First-principles data

Formula, Case, Theory, Remark, Quadrupolar coupling C_Q(²H) [MHz], Asymmetry parameter η of the electric field gradient tensor
amorphous InGaZnO₄ quenched at 270 K/ps, "H atom (neighbours Ga at 1.67 Å (which has 4 O), Ga at 1.81 Å (4 O); nearest O at 2.28 and 2.35 Å) at interstitial H (charge -1; as H on metal; nearest metals Ga at 1.7 Å, Ga at 1.8 Å, Ga at 2.5 Å, In at 2.8 Å and Ga at 3.2 Å)", r2SCAN, "such values missed their lab check, which had only other elements; a learned potential made the glass; usually not the lowest form at this charge; includes a lasting rearrangement of the glass", 0.053, 0.68